Simulation summary

When trigonal SrMgO2 (P3_121) is calculated with HSE06, the formation energy from the elements is -2.67 eV/atom.

We ran HSE06 on orthorhombic Ti5Nb (Amm2) (remark: doubtful: it includes the strain energy of another functional's geometry) and found that its formation energy from the elements is 0.08 eV/atom.

We ran PET-OMat-S (machine-learned potential) on monoclinic GaAlTe3 (Cc) and found that its formation energy from the elements is -0.38 eV/atom.

We ran r²SCAN on tetragonal Mg4ZrAg5 (P4/mmm) and found that its formation energy from the elements is -0.17 eV/atom.